Computed values

| formula | case | functional | remark | ⁶⁷Zn NMR quadrupolar coupling parameter C_Q [MHz] |
|---|---|---|---|---|
| amorphous InGaZnO4 of low density (5.53 g/cm³) | Zn atom (bonded to 4 O; 2.53 Å from the defect) at interstitial H (charge -1; as a hydroxyl; nearest metals Ga at 2.4 Å, Ga at 2.5 Å, Zn at 2.5 Å, Zn at 2.7 Å and In at 2.9 Å) | HSE06 on r²SCAN geometries | such values missed their lab check; a learned potential made the glass; metals trap two of the electrons, and in HSE06 such forms are almost never as stable as charge +1; includes a lasting rearrangement of the glass | 17.7 |